First-principles data

GeMnSc (P31m, trigonal), neutral Sc on the Mn site, supercell of 27 atoms by PBEsol+DMFT => maximum PM-phase persistent d-shell moment 3.146 μ_B, max. instantaneous d moment 3.388 μ_B
FeIr3Ru, (001) slab, slab thickness of about 10 Å, indexed in the ordered cell, Ir atoms nearest the surface replaced with Pt by r²SCAN (remark: doubtful) => work function Φ 5.2 eV